Calculated properties

rev-vdW-DF2 predicts that Fe adatom on a freestanding h-BN monolayer (remark: not checked against measurements) has a binding energy of the free neutral atom to the sheet (positive if bound) of 0.31 eV. rev-vdW-DF2 gives an adatom of Al on free-standing monolayer GeS (puckered) (remark: the same atoms are lower as another defect; not checked against measurements) a binding energy of the free neutral atom to the sheet (positive if bound) of 1.82 eV.